First-principles data

crystal  theory  remark  result
Sn(100) on ScN(001) (rock salt structure)  r2SCAN+rVV10  this method failed its lab check  interface separation energy 0.84 J m-2; work of adhesion (capped at twice the metal surface energy) 0.84 J m-2; Young contact angle θ_Y 65 deg
LaRhO3(001) covered by AlInAs2(100) [zincblende (110)]  r2SCAN+rVV10  -  work of separation per unit area 2.44 J m-2; shortest film–substrate distance 1.81 Å; interface dipole potential step ΔV 0.93 eV
Ga(010) deposited on NiSi2(110)  r2SCAN+rVV10  -  interface separation energy 2.05 J m-2; work of adhesion (capped at twice the metal surface energy) 2.05 J m-2; Young contact angle θ_Y 57 deg; film–substrate separation 2.14 Å
F-43m AlAs(110) on Fd-3m Y2Ti2O7(110)  r2SCAN+rVV10  -  work of separation per unit area 0.65 J m-2; shortest film–substrate distance 1.74 Å; interface dipole potential step ΔV 0.25 eV
YSb(100) covered by Ta2C(0001)  r2SCAN+rVV10  -  work of separation per unit area 2.60 J m-2; shortest film–substrate distance 2.78 Å; contact potential difference Φ(Ta2C) − Φ(YSb) 0.99 eV
YPd3(110) covered by PdGe(111)  r2SCAN+rVV10  -  work of separation per unit area 3.12 J m-2; shortest film–substrate distance 2.34 Å; contact potential difference Φ(PdGe) − Φ(YPd3) 0.23 eV
W(110) deposited on Mo-terminated MoB2(0001)  r2SCAN+rVV10  this method failed its lab check  interface separation energy 6.30 J m-2; work of adhesion (capped at twice the metal surface energy) 6.30 J m-2; Young contact angle θ_Y 52 deg
AgInS2(101) covered by AgGaSe2(101)  r2SCAN+rVV10  -  work of separation per unit interface area 1.09 J m-2; shortest cross-interface distance d_min 2.53 Å; interfacial dipole shift -0.31 eV
Au(111) on BaSO4(100) (baryte structure)  r2SCAN+rVV10  this method failed a lab check: a work of adhesion's change between two substrates  interface separation energy 0.37 J m-2; work of adhesion (capped at twice the metal surface energy) 0.37 J m-2; Young contact angle θ_Y 134 deg
Bi4Si3O12(100) covered by ZrSi2(010)  r2SCAN+rVV10  this method failed a lab check: work of separation  work of separation per unit area 2.27 J m-2
FeAs2(010) covered by NbP(103)  r2SCAN+rVV10  this method failed a lab check: work of separation  work of separation per unit area 1.34 J m-2
ScAl3N4(010) [wurtzite (11-20)] covered by Pd3B(010)  r2SCAN+rVV10  this method failed a lab check: work of separation  work of separation per unit area 2.13 J m-2